First-principles data

crystal  method  remark  molar reaction enthalpy Δ_rH at T = 298 K [kJ mol⁻¹]
the gas-phase abstraction ScBr3 + CH3 → ScBr2 + CH3Br  PW6B95-D3(BJ)//ωB97X-D3(BJ)  the same calculation in ωB97M-V missed its lab check on transition metals' reaction enthalpies  127.0
gas-phase abstraction Ti(CH3)2Cp2 + NH2 → Ti(CH2)(CH3)Cp2 + NH3  r2SCAN-D4//ωB97X-D3(BJ)  the same calculation in ωB97M-V missed its lab check on transition metals' reaction enthalpies  -45.1